{"compound": "Al5PSb4", "space_group": "R3m", "system": "under biaxial strain of +1.5% in the (0001) plane, other dimensions fixed", "method": "r²SCAN", "hole effective mass mh* harmonically averaged over directions [m_e]": 0.219, "strain energy Es [meV/atom]": 5.500, "mean biaxial stress (tension positive) [GPa]": 2.057}
{"compound": "CsSiN", "space_group": "P4/nmm", "method": "r2SCAN-L", "average volume per atom [Å³/atom]": 32.5}
{"compound": "FePd7", "space_group": "Fm-3m", "method": "MEAM (force field)", "average volume per atom [Å³/atom]": 14.5}
{"compound": "Li2MgSnSe4", "space_group": "I-4", "method": "LDA", "electron band mass [m_e]": 0.27}